DFT results

crystal	symmetry	functional	remark	result
Mg-Ag-Al compound MgAg$_7$Al$_4$	P$\bar{3}$m1, trigonal	r²SCAN	-	nearest neighbours (Ag–Al) 2.70 Å; nearest neighbours (Mg–Ag) 2.75 Å
CsZn2CrI8	R-3	r2SCAN+U+rVV10	-	nearest neighbours (Zn–I) 2.54 Å; nearest neighbours (Cr–I) 2.76 Å; nearest neighbours (Cs–I) 4.09 Å
scandium palladium boride (Sc$_2$Pd$_6$B)	R$\bar{3}$m, rhombohedral	r²SCAN	-	nearest neighbours (Pd–B) 2.09 Å; nearest neighbours (Sc–Pd) 2.83 Å
Sc2FeRh9	P4/mmm	r²SCAN	-	nearest neighbours (Fe–Rh) 2.65 Å; nearest neighbours (Rh–Rh) 2.65 Å; nearest neighbours (Sc–Rh) 2.72 Å
Li2AgNpO6	C2/m	r²SCAN	Its Ag is formally divalent, but has no moment here. Opposed spins weren't tried, and may lie lower and have a far wider gap, so this state and its values may be false	nearest neighbours (Np–O) 1.82 Å; nearest neighbours (Li–O) 1.97 Å; nearest neighbours (Ag–O) 1.98 Å
Br$_3$Ce$_2$Cl$_2$	C2/m, monoclinic	r2SCAN+U	-	nearest neighbours (Ce–Cl) 2.91 Å; nearest neighbours (Ce–Br) 3.10 Å
CaCeFeN3	P21/m	r²SCAN	-	nearest neighbours (Fe–N) 1.87 Å; nearest neighbours (Ce–N) 2.29 Å; nearest neighbours (Ca–N) 2.45 Å
Li$_2$SbSe$_4$Sm	P2/m, monoclinic	r²SCAN	-	nearest neighbours (Li–Se) 2.84 Å; nearest neighbours (Sb–Se) 2.87 Å; nearest neighbours (Sm–Se) 2.91 Å
AsCu$_2$Mg$_2$Sb	Pm, monoclinic	r²SCAN	-	nearest neighbours (Cu–As) 2.53 Å; nearest neighbours (Mg–Cu) 2.54 Å; nearest neighbours (Cu–Sb) 2.63 Å
La3Pt4Ge2Si2	Immm	r²SCAN	-	nearest neighbours (Pt–Si) 2.39 Å; nearest neighbours (Pt–Ge) 2.51 Å; nearest neighbours (La–Ge) 3.21 Å
PaOCl2	Pbam	r²SCAN	-	nearest neighbours (Pa–O) 2.19 Å; nearest neighbours (Pa–Cl) 2.76 Å; nearest neighbours (O–Cl) 2.87 Å
La3CoGa3	C2/m	r²SCAN	-	nearest neighbours (Co–Ga) 2.46 Å; nearest neighbours (Ga–Ga) 2.63 Å; nearest neighbours (La–Co) 2.97 Å; nearest neighbours (La–Ga) 3.18 Å
hafnium bismuth arsenide (Hf$_2$BiAs)	P6$_3$/mmc, hexagonal	r²SCAN	-	nearest neighbours (Hf–As) 2.66 Å; nearest neighbours (Hf–Bi) 3.00 Å
Tm3Co11B4	P6/mmm	r²SCAN	-	nearest neighbours (Co–B) 2.03 Å; nearest neighbours (Co–Co) 2.40 Å; nearest neighbours (Tm–Co) 2.86 Å
NbSeSCl2	P-1	r2SCAN+rVV10	-	nearest neighbours (Se–S) 2.15 Å; nearest neighbours (Nb–S) 2.48 Å; nearest neighbours (Nb–Cl) 2.58 Å
HoB2C2	P4/mbm	r²SCAN	-	nearest neighbours (B–C) 1.52 Å; nearest neighbours (Ho–C) 2.66 Å